At the Stillinger-Weber (force field) level, HgZn5STe5 (P3m1) shows a volume of 28 A^3/atom. According to DFT (PBEsol), WNbC2 (P4/mmm) has a volume of 11 A^3/atom.